First-principles data

At the r²SCAN+rVV10 level, monoclinic (P21/c) ZrO2 with Gd on 12.5% of the cation sites, Si on 6.25% of the cation sites and compensating vacancies on 3.12% of the O sites (stress-free, one quasi-random Zr26Gd4Si2O62 cell) (remark: not checked against measurements) shows a mean optical permittivity of 4.61. At the r²SCAN-D4//ωB97X-D3(BJ) level, the gas-phase dissociative electron attachment e⁻ + GeMe2Cl → GeMe2⁻ + Cl (remark: not checked against measurements) shows a thermochemical threshold energy at 0 K of 2.67 eV. At the rev-vdW-DF2 level, CH2CH(C)O* → CHCH(C)O* + H* on Mo(111) shows a C-H distance in the transition state (breaking bond) of 1.58 Å, a magnitude of the transition state's imaginary frequency (rigid slab) of 968 cm-1, a net Bader charge on the adsorbate in the transition state of -2.27 e and a zero-point correction to the forward barrier of -0.12 eV. At the PBEsol + Boltzmann transport with a constant mean free path level, LiMo6S8 (space group No. 148) (DFT-r2SCAN optimised crystal structure) (remark: the same calculation in r2SCAN missed its lab check) shows an ordinary weak-field Hall coefficient at 295 K (negative if electron-like) (field along a) of 1.34 ×10⁻¹⁰ m³/C, an ordinary weak-field Hall coefficient at 295 K (negative if electron-like) (field along c) of 0.374 ×10⁻¹⁰ m³/C and an ordinary weak-field Hall coefficient at 295 K (negative if electron-like) (averaged over directions) of 1.02 ×10⁻¹⁰ m³/C. According to optB88-vdW//rev-vdW-DF2, SiHCl2 adsorbed on Si-terminated tetragonal MoSi2(112) precovered with 4.0 N(CH3)2 per nm² (slab cell with a surface area of 1.24 nm²) (remark: the same calculation in rev-vdW-DF2 missed its lab check on clean surfaces) has a formation energy (against HCl(g), SiH4(g) and H2(g)) of -1.99 eV. At the rev-vdW-DF2//r²SCAN+rVV10 level, the reaction N-H* + Ru(tmm)(CO)3 → N-Ru(CO)3(tmm·H)* (Ru(tmm)(CO)3 = tricarbonyl(trimethylenemethane)ruthenium) at a full inhibitor layer of hexafluoroacetylacetone (enol) (bound by Hhfac + NH2* → C5HO2F6* + NH3; 1.7 per nm²) on amorphous Si3N4 with 4.3 NH2 and 4.3 NH per nm² (1.16 nm² cell) (remark: not checked against measurements; its edge-sharing tetrahedra may be unusually reactive; one patch of a glass that a learned potential made; the slab has a lower form) shows a reaction energy (from the separated reactants to the adsorbed products) of 1.28 eV. According to r²SCAN+rVV10, atomic H adsorbed on bare tetragonal SrTiO3(001), SrO-ended (coverage 0.83 per nm²) (remark: a self-trapped state could be lower; the gap nearly closes, so it's sensitive to the cell and method; the real surface's reconstruction is left out; a bond of the surface opens) has a nonlocal dispersion term of the adsorption energy of 0.01 eV, a zero-point energy change on adsorption of 0.28 eV and a highest harmonic wavenumber of the adsorbate of 3681 cm-1. According to RPBE//r²SCAN+rVV10, the reaction C4H4N* + H2 → pyrrole + H* at a full inhibitor layer of pyrrole (bound by pyrrole → C4H4N* + ½ H2; 4.0 per nm²) on bare Cu(111) slab (in-plane cell area 1.48 nm²) (remark: r2SCAN+rVV10 missed its lab check on layers' densities and losses) has an activation barrier (from the adsorbed state) of 1.12 eV, a transition-state energy (relative to the separated reactants) of 1.14 eV, a reaction energy (from the separated reactants to the adsorbed products) of -0.61 eV, a reaction energy (from the separated reactants to the separated products) of -1.33 eV, a reaction energy (from the separated reactants to the separated products, with the surface annealed) of -1.34 eV and a desorption energy of the gaseous product of -0.72 eV. According to PBE0-D3(BJ), the gas-phase reaction Ti(NMe2)3(OtBu) → Ti(NMe2)3 + OtBu has a Ti-O distance to the leaving ligand in the reactant of 1.802 Å, a total Wiberg-Mayer bond order to the leaving ligand of 0.92, a relaxed force constant of the bond that breaks of 335 N/m, a Bader charge on the leaving ligand in the reactant of -0.62 e and an electronic dissociation energy to unrelaxed fragments of 481 kJ/mol. According to r2SCAN meta-GGA, Cl substituting for Si at the symmetric Σ3 [1-10] tilt grain boundary with (112) boundary plane in fluorite CoSi2 (A = 1.04 nm² per solute) (remark: not checked against measurements) has a segregation energy from a substitutional site in bulk CoSi2 (negative if bound) (most stable site) of -1.17 eV. According to HSE06 hybrid DFT, Hf on Se's site in free-standing monolayer 1T-HfSe2 (remark: a further charge may be stable) has a highest stable charge of 2 e and a lowest stable charge of 0.00 e. At the PBEsol on HSE06 geometries level, Mg at a substitutional site in Si (spin-3/2 center with charge +1 and near-Td symmetry) (remark: such values missed their lab check; a mean over unlike nuclei or directions; not corrected for spin contamination; values under 150 MHz may be the supercell's) shows a zero-field splitting D (spin-spin part only) of 0.00 MHz and a size of the zero-field splitting E (spin-spin part only) of 0.00 MHz. According to scalar-relativistic r²SCAN, an isolated pair of neutral Ni and La atoms (lowest electronic state found) has an energy of the next electron configuration found above the lowest (1 Å apart) of 0.72 eV, an energy of the next electron configuration found above the lowest (1.1 Å apart) of 0.47 eV, an energy of the next electron configuration found above the lowest (1.2 Å apart) of 0.25 eV, an energy of the next electron configuration found above the lowest (1.3 Å apart) of 0.13 eV, an energy of the next electron configuration found above the lowest (1.4 Å apart) of 0.12 eV and an energy of the next electron configuration found above the lowest (1.5 Å apart) of 0.19 eV. According to ωB97M-V//ωB97X-D3(BJ), the gas-phase dissociation GeCl4(NHMe2)⁺ (in loosely held pieces) → GeCl4 + HNMe2⁺ (remark: not checked against measurements) has a dissociation energy at 0 K of 0.38 eV. According to harmonic transition-state theory on optB88-vdW//rev-vdW-DF2, the TaBr5 + SiH3 → TaBr4 + SiH3Br reaction with all species adsorbed on Si-terminated TaSi2(10-12) (remark: the same calculation in rev-vdW-DF2 missed its lab check on barriers; a lower path, on which other bonds change too, may exist; the barrier may be far too high, as the path may not begin at the reactant's lowest pose; only an estimate, as no saddle converged) has a log10 of the forward rate constant in s⁻¹ (200 °C, per site at unit coverages) of -3.2, a log10 of the forward rate constant in s⁻¹ (300 °C, per site at unit coverages) of -0.3, a log10 of the forward rate constant in s⁻¹ (400 °C, per site at unit coverages) of 1.7 and a log10 of the backward rate constant in s⁻¹ (300 °C, per site at unit coverages) of 0.7. According to ωB97M-V/SMD//B3LYP-D4, the aqueous cleavage of the Si-N bond of Si(NH2)3-NHSiH3 (a cluster model of silicon nitride) by H2O2 (keeping its O-O bond) (microsolvated by 3 extra waters, 1 mol/L etchant, associative route) (remark: this method missed its lab check; the change with temperature is unreliable; ωB97M-V's Si-N barriers are far below those from measured etch rates) has a Gibbs energy barrier at 80 °C (largest rise from the reactants or any minimum reached first) of 64.9 kJ/mol and a log10 of the Eyring rate per bond in s⁻¹ (80 °C, 1 mol/L of etchant) of 3.3. At the rev-vdW-DF2 level, CH2CHC on Ir(211) (remark: this method missed its lab check) shows a formation energy (against CH4(g) and H2(g)) of 1.95 eV. According to r2SCAN meta-GGA, O_i in a-Ga-Zn-O (Ga:Zn = 1:1) (at a site where it rests at charge 0 as a peroxide ion, with O bonded to Ga at 1.94 Å, Zn at 2.05 Å, Zn at 2.06 Å, and O bonded to Zn at 1.95 Å, Zn at 2.33 Å, Zn at 2.41 Å) (remark: a learned potential made the glass; not checked against measurements, and a related check on crystals missed; a single hole may be bound too weakly; one site in one model) has an effective correlation energy U of -0.04 eV. According to r²SCAN on r²SCAN+rVV10 geometries, a Cl atom (in Cl3Zr; bonded to Zr) of reacted ZrCl4 (split into Cl3Zr (on Hf and O) and Cl (on Hf)) on hydroxylated monoclinic HfO2(-111) surface (2.3 terminal OH/nm², 2.3 bridging OH/nm²) (adsorbed at an areal density of 0.76/nm²) (remark: other products may be lower) has a Bader charge of Cl (ground state) of -0.62 e, a Bader charge of Cl (with the core hole, counting its charge) of 0.09 e and an adsorbate's gain of Bader electrons with the core hole (which overstates the charge transfer) of 0.27. According to r2SCAN meta-GGA, an O atom (bonded to 1 Ga and 3 Zn; 2.76 Å from the defect) at an O vacancy holding one H (charge -1; as H on metal; the missing O was bonded to 1 In, 1 Ga and 1 Zn; nearest metals Ga at 1.6 Å, In at 2.2 Å, Zn at 2.9 Å, In at 3.3 Å and In at 3.5 Å) in amorphous In-Ga-Zn oxide (In:Ga:Zn = 5:1:6) (remark: not checked against measurements; a learned potential made the glass; it may ionize in a larger cell; metals trap two of the electrons, and in HSE06 such forms are almost never as stable as charge +1; without the cell's charged background, about 0.2 eV higher per unit of positive charge; with the core hole its sign may differ) has an initial-state O 1s binding-energy shift (relative to its element's mean in the defect-free film) of 0.12 eV and an initial-state O 1s binding-energy shift (relative to the same atom without the defect) of -0.12 eV. According to RPBE, a Si dangling bond (backed by three Si, a centre of the Pb family) near the interface of Si(001)/Si2N2O interface (0.8 Å into the Si from interface 1, total charge 0, reaction: Si• + H2 → Si-H + H) (remark: one path at one site in one model; the released atom ends up bonded, not free; an end point may not be fully relaxed; the path dips below its start; the same calculation in HSE06 missed its lab check) has an energy of the initial state relative to the neutral dangling bond alone and H2 in the gas of 0.80 eV. At the DFT (PBEsol) level, the band of the torsion of CH3 bonded to Si (2 modes per cell) at the reacting site after the step O-H* + SiMe3(NMe2) → O-SiMe3* + HNMe2 on (0001) face of 4H-SiC with each surface silicon capped by a single OH group (1.0 nm² per periodic cell) (remark: an idealized termination; the product may have lower forms; less sure, as it couples to atoms that were held) shows a harmonic wavenumber (intensity-weighted mean) of 273 cm-1. At the transition-state theory on HSE06-D3(BJ)//r²SCAN+rVV10 level, the reaction CHO2* + H* → H2 + CO2* at a full inhibitor layer of HCOOH (bound by HCOOH + OH* → CHO2* + H2O; 4.5 per nm²) on a-Al2O3 (7.2 OH/nm²) (in-plane cell area 1.11 nm²) (remark: r2SCAN+rVV10 missed its lab check on layers' densities and losses; a product that is written as adsorbed lies loose; one patch of a glass that a learned potential made; other bonds change too; the initial surface has a lower form; the loss may only thin the layer; the slab has a lower form; with estimated vibrations) shows a log10 of the net rate per site in s⁻¹, ignoring competing reactions (150 °C) of -12.8, a log10 of the net rate per site in s⁻¹, ignoring competing reactions (250 °C) of -7.8, a log10 of the net rate per site in s⁻¹, ignoring competing reactions (350 °C) of -4.4 and a log10 of the net rate per site in s⁻¹, ignoring competing reactions (450 °C) of -1.9. At the LAK on r²SCAN geometries level, a Ga atom (bonded to 5 O; to 4 O without the defect; 3.33 Å from the defect) at an O vacancy holding one H (charge +1; as H on metal; the missing O was bonded to 4 In; nearest metals In at 2.0 Å, In at 2.3 Å, In at 2.4 Å, In at 2.4 Å and In at 3.4 Å) in non-crystalline In–Ga–Zn oxide with [In]:[Ga]:[Zn] = 3:1:2 (remark: such values missed their lab check; a learned potential made the glass; the structure isn't a minimum in HSE06; includes a lasting rearrangement of the glass; the sign means little, as η is near 1) shows a quadrupole coupling C_Q of ⁷¹Ga of 22.9 MHz.